formula	space group	system	theory	remark	result
Sr2CuF6	Cmce, #64	neutral vacant Sr site (Va_Sr), 36-atom cell	DFT-r2SCAN	-	maximum local spin moment 0.435 μB
ordered Hf0.5Zr0.5V2	F-43m, #216	Ti at the Hf position (Ti_Hf), 1 in 4	r2SCAN+SOC	-	DOS near EF (about ±0.4 eV) 1.930 states/eV per atom
Sn2PtS4Se2	-	neutral Sn vacancy (next to 3 S and 3 Se) in a sheet, 27-atom cell	SCAN+rVV10	doubtful	electron affinity (EA) 5.3 eV
AuAl(100) surface	P4/nmm, #129	10.6 Å film	DFT-PBEsol	-	work function Φ 4.6 eV
MgBe2Se3(010) surface	Cc, #9	11.5 Å film	HSEsol	-	theoretical band gap 3.6 eV
ordered Hf0.4Zr0.6C	C2/m, #12	O at the C position (O_C) (next to 4 Hf and 2 Zr), 1 in 15	DFT-r2SCAN	-	DOS near EF (about ±0.4 eV) 0.142 states/eV per atom
ordered Ta2W2.5Mo0.5(110) surface	P4/mmm, #123	9.0 Å film	BEEF-vdW	-	work function Φ 4.9 eV
Sc5BiSe4(010) surface	Immm, #71	8.3 Å film	DFT-HSE06	-	work function Φ 3.0 eV
Sc2RuSn	P4/mmm	(110) surface, 6.8 Å film	DFT (LDA)	-	work function Φ 4.2 eV
Cs2NpBr6	Fm-3m	(111) surface, 6.3 Å film	DFT-PBEsol	-	avg. NN distance rNN 2.948 Å; geometric slab thickness excluding atomic radii 3.148 Å; shortest interatomic distance d_min 2.739 Å
ordered Cd0.8Zn0.2S(11-20) surface	R3m, #160	6.1 Å film	PET-OMat-S+D3(BJ) (machine-learned potential)	-	γ_surf 0.6 J/m2
PuNiC2	Amm2	(010) surface, 4.5 Å film	DFT-PBEsol	-	DOS near EF (about ±0.2 eV) 2.014 states/eV per atom; spin polarization near the Fermi level 79.06 %; maximum local spin moment 4.449 μB
TiTaCo2Al4	Pmm2, #25	neutral vacant Ti site (Va_Ti), 32-atom cell	r2SCAN+rVV10	-	DOS near EF (about ±0.4 eV) 0.552 states/eV per atom
ordered Sn0.0625Ge0.75Si0.1875	P3m1, #156	neutral Sn-on-Ge antisite defect (Sn_Ge) (site 3 of 12), 64-atom cell, from the pure elements	PET-OMat-S (machine-learned potential)	-	formation energy 0.2 eV
Rh2Sn3(11-20) surface	P63/mmc, #194	4.2 Å film	DFT-HSE06	doubtful: it includes the strain energy of another functional's geometry	γ_surf 1.1 J/m2
CaIr2GaSi	-	thin film exposing the (100) face, about 8 Å thick (on the ordered crystal's own axes), with Eu for the outermost Ca	DFT-PBEsol	-	work function Φ 4.1 eV